DFT results

Formula & Space group & Case & Theory & Remark & Result & experimental value \\
\hline
TaNbCo3Al3 & P4mm & - & PBEsol+DMFT & - & largest lasting moment of a d shell in the paramagnet 0.348 μB; largest instantaneous moment of a d shell 1.744 μB & - \\
AgAu3Cu2Sn2 & Pm & - & HSEsol & - & density of states within about 0.4 eV of the Fermi level 0.280 states/eV per atom & - \\
Cu2ZnGa2S5 & Cm & - & DFT (r2SCAN) & - & calculated band gap 0.83 eV & - \\
ordered Al0.625In0.125Ga0.25Sb0.5As0.5 & P1 & - & SevenNet-l3i5+D3(BJ) (machine-learned potential) & - & volume 26.9 Å³/atom & - \\
ordered Mg0.4Cd0.6S0.6Se0.4 & Cm & P substituting for S (next to 1 Cd and 3 Mg), substitution level 1/9 & r²SCAN+D4 & doubtful: it includes the strain energy of another functional's geometry & substitution energy 3.33 eV & - \\
Nb6CP2 & C2/m & (110) surface, 12.7 Å film & r²SCAN+SOC & - & work function 3.67 eV & - \\
Pt5Ga3 & Pbam & - & PET-OMat-S (machine-learned potential) & - & bulk modulus 180 GPa & - \\
PtN2 (platinum pernitride) & Pa-3 & - & hybrid DFT (HSE06) & - & calculated band gap 2.57 eV & - \\
MgTe & P42/mnm & (100) surface, 3.9 Å film & HSE06+BSE & - & binding energy of the lowest direct exciton 1.355 eV; energy of the lowest bright exciton 2.395 eV & - \\
B3 beryllium sulphide & - & Bi substituting for Be, dopant: Bi, 12.5% & DD-r²SCANH & - & calculated widest gap near the Fermi level 1.109 eV; calculated gap between filled and empty levels 0.000 eV & undoped BeS (F-43m): band gap 5.5 eV \\
Cu2HfAs2 & P-3m1 & neutral antisite Cu on the Hf sublattice, calculated in a cell of 30 atoms & DFT (PBEsol) & - & density of states within about 0.4 eV of the Fermi level 0.284 states/eV per atom & - \\
CsLiHgTe2 & I-4m2 & Au substituting for Hg, substitution level 1/5 & hybrid DFT (HSE06) & - & calculated widest gap near the Fermi level 1.422 eV; calculated gap between filled and empty levels 0.000 eV & - \\
ordered Ba0.5Ca0.5As(11-20) surface & P-6m2 & 7.1 Å thick & DFT (r2SCAN) & - & mean distance to the nearest neighbour 2.853 Å; distance between the film's outermost nuclei 4.968 Å; shortest distance between two atoms 2.471 Å & - \\
Pd3Zn2O8 & C2/m & - & DFT (r2SCAN) & - & mean distance from Pd to its 6 nearest neighbours 2.005 Å & - \\
CaAgGa4 & C2/m & (110) surface, 10.2 Å film & DFT-LDA & - & density of states within about 0.2 eV of the Fermi level 0.395 states/eV per atom & - \\
FePt2(001) surface & I41/amd & 11.5 Å thick & DFT (PBEsol) & - & calculated band gap 0.00 eV & - \\